crystal  symmetry  case  method  remark  result
α-cristobalite SiO2(101) with 4.9 single silanols per nm²  -  Mo atom (in a molecule with no bond to the surface; bonded to 4 N) of intact adsorbed Mo(NtBu)2(NMe2)2, coverage 0.61 per nm²  r²SCAN on r²SCAN+rVV10 geometries  -  Q_Bader of Mo (ground state) 2.20 e; Bader charge of Mo with the core hole (hole charge included) 1.84 e; number of electrons gained by the adsorbate on core-hole formation from Bader analysis, which overestimates the charge transfer 0.08
HfSiO₄  I4₁/amd, No. 141  vanadium dopant on a Hf site, charge -2, spin 3/2, about C2v symmetry, nucleus: V with 6 O at 2.12 to 2.22 Å, part of the defect and with the most spin  r²SCAN on HSE06 geometries  not checked against measurements  vanadium-51 quadrupolar coupling CQ 2.68 MHz
[La(SO₄)(H₂O)₈]+ in water  -  capped square antiprismatic, singlet, ligand bound by 1 sulfuryl O; ligand, in any protonation state: sulfate  ωB97M-V/SMD//B3LYP-D4 with no outer waters  -  highest occupied MO energy -9.874 eV; E_LUMO (possibly a diffuse state) 0.319 eV; implicit solvation energy -649.0 kJ/mol; dipole moment in the center-of-mass frame 30.30 D
restructured pre-fluorinated monoclinic HfO₂(1̄11) carrying F, following adsorption of 3.1 HF molecules per nm²  -  1.31 nm² cell  HSE06//r²SCAN+rVV10  a rebuilt layer, which a real surface needn't reach  HOMO level of the slab's upper half relative to vacuum -10.01 eV; conduction band minimum of the slab's upper half relative to vacuum -3.19 eV
a-In-Zn-O (cation ratio In:Zn = 5:1)  -  O atom (bonded to 4 In; to 3 In without the defect; 2.73 Å from the defect) at an O vacancy holding two H (charge +2; as one H on metal and a hydroxyl; the missing O was bonded to 3 In; nearest metals In at 2.0 Å, In at 2.1 Å, In at 2.3 Å, Zn at 3.4 Å and In at 3.6 Å)  HSE06 on r²SCAN geometries  such values missed their lab check; a learned potential made the glass; the sign means little, as η is near 1  nuclear quadrupole coupling constant C_Q of ¹⁷O -2.47 MHz
H₂_ads → 2 H_ads on Rh(211) (preadsorbed Cp, 2.2 nm⁻²)  -  1.78 nm² cell  optB88-vdW//rev-vdW-DF2  the same calculation in rev-vdW-DF2 missed its lab check on clean surfaces' barriers; the layer rearranges into a higher form than its reference, and a lower one may exist  Ea,rev (from separately adsorbed products) 1.08 eV; Ea,app (from the gas-phase reactant) 0.20 eV
cubic BAs  -  Mn dopant on a B site, in its lowest form at each charge  HSE06 hybrid DFT  not checked against measurements  lowest eigenvalue of the elastic dipole tensor in charge state 0 (positive for lattice expansion) 8.4 eV; intermediate eigenvalue of the elastic dipole tensor in charge state 0 (positive for lattice expansion) 18.9 eV; maximum eigenvalue of the elastic dipole tensor Pij for q = 0 (positive = expansive) 19.1 eV
a-HfO₂-coated a-InGaZn₄O₇  -  O atom (bonded to 1 Zn at 1.93 Å and 2 Hf at 2.00 to 2.16 Å; 3.5 Å from the defect's centre; 1.2 Å into the amorphous HfO2 from the interface) at an O vacancy (charge +2; 2.0 Å into the amorphous InGaZn4O7 from the interface) in a stack  HSE06 hybrid DFT  one small model of the interface; includes a wider rearrangement of the stack; atoms move off their sites  ground-state intrinsic atomic orbital (IAO) charge on the oxygen atom -0.94 e
aqueous H₂F₃⁻ scission of the Si-O bond of Si(OH)₂-O within the cyclic cluster Si(OH)₂O(SiH₂O)₃, a SiO₂ model  -  3 further explicit waters, etchant at 1 mol/L, associative path  ωB97M-V/SMD//B3LYP-D4  this method missed its lab check  Gibbs free energy of activation ΔG‡ at 25 °C for the greatest climb from the reactants or any previously reached minimum 38.6 kJ/mol; log₁₀(k_TST/s⁻¹) per bond (25 °C, [etchant] = 1 M) 6.0; log k2 (Eyring, per bond, k2 in M⁻¹ s⁻¹, 25 °C, infinite dilution) 6.0
hexagonal GaN  -  Ga-Cd pair (Gaᵢ–Cd_Ga), in its lowest form at each charge  HSE06 hybrid DFT  not checked against measurements  relaxation volume ΔV_rel of the 0 charge state 25.7 Å3; biaxial strain coefficient of the formation energy, (001) plane, tensile strain positive, charge state q = 0 -269 meV/%; dE_f/dε for uniaxial stress ∥ [100] (ε > 0 in tension, q = 0, min. over orientations) -127 meV/%; highest slope of formation energy vs. tensile strain among defect orientations, uniaxial stress along [100], charge 0 -74 meV/%
a-Ga-Zn-O (cation ratio Ga:Zn = 1:1)  -  Zn atom (bonded to 4 O; 3.59 Å from the defect) at an O vacancy (charge +2; the missing O was bonded to 2 Ga and 1 Zn; nearest metals Ga at 1.8 Å, Zn at 2.5 Å, Ga at 2.6 Å, Ga at 2.7 Å and Ga at 3.4 Å)  r2SCAN meta-GGA  not checked against measurements; a learned potential made the glass; includes a lasting rearrangement of the glass; without the cell's charged background, about 0.2 eV higher per unit of positive charge; with the core hole its sign may differ  initial-state ΔBE(Zn 1s) vs. the Zn mean in the defect-free film 0.42 eV; change in the atom's initial-state Zn 1s binding energy on introducing the defect 0.04 eV
surface reaction RuOF₄_ads → RuOF₃_ads + F_ads on Ru(0001) with 7.9 × 10¹⁴ cm⁻² of preadsorbed NH  -  1.02 nm² cell  optB88-vdW//rev-vdW-DF2  the same calculation in rev-vdW-DF2 missed its lab check on clean surfaces' barriers; the layer rearranges into a higher form than its reference, and a lower one may exist; the barrier may be too high, as the path starts above the reactants' lowest state  intrinsic activation energy of the surface step, from the adsorbed reactant 0.72 eV
layered hexagonal phase of Al₀.₆₇Sc₀.₃₃N with an yttrium cation fraction of 16.7%, constrained to stay flat  -  clamped to the wurtzite phase's (0001) plane at 0% biaxial strain, one quasi-random Al24Sc16Y8N48 cell  r²SCAN+rVV10  -  effective coordination of Al atoms 3.5; mean bond length around Al 1.887 Å; effective coordination of Sc atoms 4.4; mean bond length around Sc 2.086 Å; effective coordination of Y atoms 4.6; mean bond length around Y 2.212 Å
second transition state in the aqueous oxidation of the Si-Ge bond of Si(OH)3-GeH3 (a cluster model of SiGe) by H2O2 with F⁻  -  3 further explicit waters, etchant at 1 mol/L, its parts already together, multistep oxidation; at this point: Si-Ge breaks  ωB97M-V/SMD//B3LYP-D4  -  Si(central)–Ge(leaving) Wiberg index 0.36; intrinsic atomic orbital (IAO) charge on the Si center 1.85 e; leaving Ge atom charge (IAO) -0.27 e
FeF3(01-12) at its fivefold site  -  reaction Fe* + F* + Hhfac(g) → Fe(hfac)* + HF(g) at a top Fe atom (originally bonded to 5 F), 1.33 nm² cell  ωB97M-V//r²SCAN+rVV10  not checked against measurements  energy change on ligand uptake -0.90 eV
germanium dangling bond with two Ge neighbors and one O neighbor, near the interface between Ge(001) and Al₂O₃  -  0.3 Å into the Ge from interface 2, the lower (001) face of Ge against Al2O3, total charge 0, reaction: Ge-H → bare Ge + H on a nearby anion  HSE06 hybrid DFT  one path at one site in one model; the products have a lower arrangement; not checked against measurements  reverse barrier 0.44 eV; reaction energy, ΔE 0.02 eV
(101̄4)-oriented MgCl₂ surface  -  reaction Mg(PF3)* + 2 Cl* → Mg vacancy + MgCl2(PF3)(g) at a top Mg atom (originally bonded to 5 Cl), 1.56 nm² cell  rev-vdW-DF2//r²SCAN+rVV10  not checked against measurements  desorption energy of the volatile etch product 3.13 eV
a-Ga-Zn-O (cation ratio Ga:Zn = 5:1)  -  Ga atom (with a share of the trapped electrons; neighbours O at 1.87, 1.88 and 1.93 Å; nearest metal Ga at 2.40 Å; 1.57 Å from the defect) at an O vacancy (charge 0; the missing O was bonded to 3 Ga; nearest metals Ga at 1.4 Å, Ga at 1.6 Å, Ga at 2.6 Å, Ga at 3.3 Å and Ga at 3.3 Å)  r2SCAN meta-GGA  such values missed their lab check; a learned potential made the glass; includes a lasting rearrangement of the glass  C_Q (e²qQ/h) of ⁷¹Ga -27.0 MHz; EFG tensor asymmetry 0.71
Be/Sb-substituted TiO₂ with the α-PbO₂ crystal structure (1 Ti-site Be and 2 Ti-site Sb per 16 f.u.)  -  lowest arrangement found, stress-free, space group P1  r²SCAN+rVV10  not checked against measurements; the α-PbO2-type cell is partly reconstructed; the α-PbO2-type cell's phonons weren't tested  mean bond distance around Ti 1.934 Å; Ti-site ECoN 5.4; mean bond distance around Be 1.654 Å; Be-site ECoN 3.8; mean bond distance around Sb 1.982 Å; Sb-site ECoN 6
clean Pt(111)  -  ordered monolayer of the phosphonic acid C11H25O4P (R-PO(OH)2 → RPO3H* + ½ H2, R = 11-hydroxyundecyl), 4.28 molecules per nm², 2 per cell  rev-vdW-DF2  this kind of calculation missed its lab check; such changes were mostly too negative  work function change upon coating -0.79 eV
bare β-Ga2O3(010)  -  C atom (in C6H16NSi; bonded to 3 H and C; one of 4 alike) of reacted SiH3(NiPr2) (split into C6H16NSi (on Ga and O) and H (on Ga)), coverage 0.73 per nm²  r²SCAN on r²SCAN+rVV10 geometries  the surface is metastable, as it has a lower form; other products may be lower  Q_Bader of C (ground state) -0.01 e; Bader charge of C with the core hole (hole charge included) -1.10 e; number of electrons gained by the adsorbate on core-hole formation from Bader analysis, which overestimates the charge transfer 0.17; initial-state ΔBE(C 1s) range across like atoms (max − min) 0.24 eV
theta-Al2O3  C2/m  Ga on Al's site next to a vacancy of O, charge +1, spin 1/2, on the Al site with 4 O at a mean 1.77 Å and the O site with 3 Al at a mean 1.83 Å, about Cs symmetry, nucleus: O with 3 Al at 1.77 to 1.89 Å, 3.39 Å from the atom with the most spin, mean of 2 alike  PBEsol on HSE06 geometries  this charge is never the stable one  isotropic part of the ¹⁷O hyperfine tensor -6.15 MHz; electron–nuclear dipolar coupling constant T for ¹⁷O (A∥ = A_iso + 2T) -1.79 MHz; eQV_zz/h at the ¹⁷O nucleus 3.36 MHz; ∫(ρ↑ − ρ↓) dV over the atom's Voronoi cell 0.015 electrons
gaseous Cr(CO)5(PH3)⁻  -  doublet, in loosely held pieces, anion of: pentacarbonyl(phosphine)chromium  ωB97X-D3(BJ)  -  shortest d(Cr–C) 1.816 Å; d(Cr–P) 3.931 Å
F loss from MoF₆* to give MoF₅* and F* on the Si-terminated (112) facet of tetragonal-phase MoSi₂ already covered by 14.5 F adatoms per nm²  -  1.24 nm² cell  harmonic transition-state theory on RPBE//rev-vdW-DF2  the surface itself rearranges; the layer rearranges into a lower form than its reference; it may split as it lands; the layer has a lower arrangement that the search missed; counts from the reactant's rearranged layer; the top may be too high, as its layer is in a higher form than the reactant's; may include a further rebuilding of the surface; no saddle was found on the path; the reactant is unbound in this method, so this means little  log₁₀ of the forward rate constant kf (s⁻¹) at 200 °C 9.4; log₁₀ of the forward rate constant kf (s⁻¹) at 300 °C 10.1; log₁₀ of the forward rate constant kf (s⁻¹) at 400 °C 10.5
elementary step NH₃(ads) + O(ads) → NH₂(ads) + OH(ads) on C54-TiSi₂(131) (Si/Ti termination, axes a < b < c)  -  -  RPBE//rev-vdW-DF2  not checked against measurements  reaction energy with each species adsorbed separately 0.70 eV
gaseous Te(SH)2  -  name: bis(sulfanyl)tellurium  binary-encounter-Bethe (BEB) theory on G0W0 levels//ωB97X-D3(BJ)  not checked against measurements  total electron ionization cross section at 70 eV 14.1 Å²; total electron ionization cross section at 100 eV 12.9 Å²; total electron ionization cross section at 200 eV 9.39 Å²; total electron ionization cross section at 500 eV 5.14 Å²; total electron ionization cross section at 1000 eV 3.03 Å²
a-In-Ga-O (cation ratio In:Ga = 1:2)  -  O atom (bonded to 3 In and 1 Ga; 2.74 Å from the defect) at an O vacancy (charge 0; the missing O was bonded to 2 In and 2 Ga; nearest metals Ga at 1.5 Å, In at 1.8 Å, In at 2.2 Å, Ga at 2.5 Å and Ga at 3.7 Å)  r2SCAN meta-GGA  not checked against measurements; a learned potential made the glass; with the core hole its sign may differ  initial-state ΔBE(O 1s) vs. the O mean in the defect-free film -0.04 eV; change in the atom's initial-state O 1s binding energy on introducing the defect 0.28 eV
gas-phase dissociative ionization e⁻ + NbCl5(SMe2) → NbCl5⁺ + Me2S + 2 e⁻  -  -  r²SCAN-D4//ωB97X-D3(BJ)  not checked against measurements  0 K thermochemical limit for the reaction 10.84 eV
single Au adatom on bare CoSi2(111), ending in a Si-Co-Si trilayer  -  -  r²SCAN+rVV10  this method missed its lab check on metal adatoms  adatom adsorption energy, E_ads = E(slab+atom) − E(slab) − E(atom) -4.160 eV
SiCl₃–H bond-breaking step SiHCl₃* → SiCl₃* + H* on Si-terminated Mo₃Si(110) with 3.7 N(CH₃)₂ nm⁻² preadsorbed  -  1.35 nm² cell  harmonic transition-state theory on r²SCAN+rVV10//rev-vdW-DF2  the same calculation in rev-vdW-DF2 missed its lab check on clean surfaces' barriers; the layer rearranges into a higher form than its reference, and a lower one may exist; the search may have missed a lower arrangement of the layer; may be too fast, as any rise to the separated fragments isn't counted  log₁₀ of the forward rate constant kf (s⁻¹) at 200 °C 6.6; log₁₀ of the forward rate constant kf (s⁻¹) at 300 °C 7.5; log₁₀ of the forward rate constant kf (s⁻¹) at 400 °C 8.2
subsurface interstitial F under the Mo(111) surface  -  the most weakly bound atom of an adsorbed layer of 5.8 F atoms/nm² (3 per cell), with the others left on the surface, most stable site 2.15 to 4.3 Å deep  r²SCAN+rVV10 on rescaled rev-vdW-DF2 geometries  the same calculation in rev-vdW-DF2 missed its lab check on pure metals; reference state: metastable, as a structure with another adatom moved lies lower  E_rel with respect to F_ads 5.52 eV
abstraction reaction Br + Rh(Me-amd)(CO)₂ → HBr + Rh(CH₃NC(CH₃)NCH₂)(CO)₂ (gas phase)  -  Me-amd: N,N'-dimethylacetamidinate  ωB97X-D3(BJ)  -  ΔrS(298 K, 1 bar) 17.1 J/(mol K); zero-point energy correction to the reaction enthalpy -16.4 kJ/mol